{"formula": "fluorinated wurtzite ZnO(0001), with 5.6 bridging F per nm²", "case": "etch step *ZnF + *O + HF(g) + H2O(g) → *ZnF-F + *O-H + H2O(g), where F is shared with Zn and Zn (HF splitting its H-F bond over ZnF and O, with H2O as the proton's relay), at a site with one O that starts bonded to Zn at 1.94, Zn at 2.01, Zn at 2.04 and Zn at 2.05 Å, 1.08 nm² cell", "xc": "r²SCAN+rVV10", "remark": "the polar slab has an unscreened field", "change in the cell's outward dipole (after the step, with any gaseous product gone, from the surface before the step) [e Å]": -0.06}
{"formula": "the reaction TiBr4* + H* → TiBr3* + HBr* on Al-terminated Al3Ti(110) precovered with 17.1 H per nm²", "case": "1.4 nm² cell", "xc": "rev-vdW-DF2", "remark": "the barrier may be too high, as the path starts above the reactants' lowest state; the layer rearranges into a higher form than its reference, and a lower one may exist; the search may have missed a lower arrangement of the layer", "Ti-Br distance in the transition state (breaking bond) [Å]": 4.56, "Br-H distance in the transition state (forming bond) [Å]": 1.61, "magnitude of the transition state's imaginary frequency (rigid slab) [cm-1]": 132, "net Bader charge on the adsorbate in the transition state [e]": -0.76, "zero-point correction to the forward barrier [eV]": -0.09}
{"formula": "cubic yttrium oxide", "case": "Coᵢ defect", "xc": "DD-RSH-CAM", "remark": "a lower state may be missing; this method missed its lab check on levels", "zero phonon line (hole capture at charge +1) [eV]": 4.89, "relaxation energy (hole capture at charge +1) [eV]": 1.36, "emission peak if radiative (hole capture at charge +1) [eV]": 3.53, "emission width at 300 K (hole capture at charge +1) [eV]": 0.73}
{"formula": "alpha-cristobalite SiO₂ (101) surface carrying 4.9 × 10¹⁴ single silanols/cm²", "case": "loss peak (mostly the O-H stretch of hydrogen-bonded OH bonded to Si) in the infrared difference spectrum (after less before, reacting groups only, field normal to the surface, 20 cm-1 line width) of the step Hf-O-H* + Zr(NMe2)4 → Hf-O-Zr(NMe2)3* + HNMe2 (earlier: HfCl4 binds at O-H and loses Cl as HCl, then H2O replaces the grafted group's Cl with OH, releasing HCl (three times)), 1.6 nm² cell", "xc": "r²SCAN+rVV10", "remark": "not checked against measurements; the product may have lower forms", "infrared intensity lost (per cell, as that of one line of the same height) [km/mol]": 250}
{"formula": "cubic diamond (carbon)", "case": "S_C-Cᵢ, charge +1, spin 1/2, about C1 symmetry, nucleus: C with 4 C at 1.49 to 1.56 Å, 2.22 Å from the atom with the most spin", "xc": "HSE06", "principal ¹³C hyperfine value (smallest in size) [MHz]": 30.3, "principal ¹³C hyperfine value (middle in size) [MHz]": 30.9, "principal ¹³C hyperfine value (largest in size) [MHz]": 41.3, "core-polarization part of the isotropic ¹³C hyperfine coupling [MHz]": -2.56}
{"formula": "anatase TiO₂ (I41/amd) with Sb/(Sb+Ti) = 6.25% (1.8×10²¹ cm⁻³)", "case": "periodic array of neutral dopants, at the undoped r2SCAN lattice, no spin-orbit coupling", "xc": "r2SCAN", "remark": "the same calculation in HSE06 missed its lab check", "calculated change in the band gap (undoped host with as many electrons in jellium) [eV]": 0.085, "optical effective mass (undoped host with as many electrons in jellium) [m_e]": 1.11, "unscreened plasma energy (undoped host with as many electrons in jellium) [eV]": 1.51}
{"formula": "bare Mo(110)", "case": "Al atom (in C3H11AlN; bonded to 2 H and N, and to 3 Mo of the surface) of reacted AlH3(NMe3) (split into C3H11AlN (on Mo) and H (on Mo)), coverage 0.89 per nm²", "xc": "r²SCAN ΔSCF on r²SCAN+rVV10 geometries", "remark": "its lab check passed, but had no case like this; its calibration, in a metal, may not carry over; other products may be lower", "core-level Al 2p3/2 binding energy (from the Fermi level, calibrated to one measured line) [eV]": 72.94}
{"formula": "gaseous SiClI", "case": "name: chloroiodosilylene", "xc": "G0W0@ωB97X-D3(BJ)//ωB97X-D3(BJ)", "binding energy of occupied level 1 (counted from the highest, with levels of like energy grouped) [eV]": 9.5, "binding energy of occupied level 2 (counted from the highest, with levels of like energy grouped) [eV]": 10.1, "binding energy of occupied level 3 (counted from the highest, with levels of like energy grouped) [eV]": 10.4, "binding energy of occupied level 4 (counted from the highest, with levels of like energy grouped) [eV]": 12.7, "binding energy of occupied level 5 (counted from the highest, with levels of like energy grouped) [eV]": 12.8, "binding energy of occupied level 6 (counted from the highest, with levels of like energy grouped) [eV]": 13.1}